Simulation summary

Crystal; Space group; Case; observed; Theory; Remark; Result
Li₈S₃O; Pm3̄m; -; -; DFT-PBEsol; -; "theoretical density 1.762 g/cm³; average nearest-neighbor distance 2.239 angstrom; lattice constant a 5.407 angstrom; mean nearest-neighbour (NN) distance of sulfur for a coordination number of 8 2.397 angstrom; mean nearest-neighbour (NN) distance of oxygen for a coordination number of 8 2.186 angstrom"
(101̄0) AgMnSe₂ surface; P3̄m1; 13.0 Å slab; -; r2SCAN+rVV10; -; γ_surf 0.63 J/m2
In₂CoNiSb₂; -; (112̄0)-oriented slab, thickness ≈ 9 Å, indexed as {110} in the underlying cubic cell, Cu substituted for the outermost Co; -; DFT-PBEsol; -; "average nearest-neighbor distance 2.607 angstrom; height difference Δz between the highest and lowest atoms 6.926 angstrom; nearest-neighbour distance from a substitution site to the rest of the slab 2.633 angstrom"
Bi2Sb2Se3Te3; -; sheet; -; HISS; -; "computed widest band gap in the vicinity of the Fermi level 0.999 eV; computed HOMO-LUMO gap 0.999 eV"
Ti₂CrN₃; C2/m; -; -; DFT-r2SCAN; -; formation enthalpy -1.55 eV/atom
Pd₅Ag₂Au₂Sn₃; Imm2; -; -; DFT-r2SCAN; -; formation enthalpy -0.29 eV/atom
Ni₇As₂Te; I4/mmm; -; -; DFT-r2SCAN; -; N(E) within ~0.2 eV of E_F 0.672 states/eV per atom
Hf₂Ni₂Au; P4/mbm; -; -; DFT-PBEsol; -; V/N 15.5 Å^3/atom
Nb₂Ru; P3̄m1; -; -; AM05; -; N(E) within ~0.2 eV of E_F 0.491 states/eV per atom
InPbClI₂; Cmcm; free-standing 2D crystal, 1L; -; DFT (LDA); -; E_vac − E_VBM 5.67 eV
hexagonal Mn₃Ge; -; -; Mn3Ge (phase not stated): band gap = 0 eV (a metal, no gap); DFT-HSE06; -; computed band gap 0.00 eV
CoPtSe₄; C2/m; free-standing 2D crystal, 1L; -; r2SCAN+rVV10; -; N(E) within ~0.2 eV of E_F 0.605 states/eV per atom
Mg2GeSiO6; P21/c; (010) surface, 5.0 Å film; -; DFT-PBEsol; -; electron affinity χ 3.39 eV
(010) Hf₂Ti₃Ge₄ surface; P2₁/c; 10.3 Å slab; -; r2SCAN+SOC; -; N(E) within ~0.2 eV of E_F 0.686 states/eV per atom
Cd₂Zn₃S₂Te₃; R3m; -; -; DFT-r2SCAN; -; hole effective mass (harmonic mean over directions) 0.295 mₑ
ZnPS₃; -; neutral sulfur monovacancy (site 2 of 3) in a sheet, calculated in a cell of 30 atoms; -; DFT-PBEsol; doubtful; electron affinity χ 3.82 eV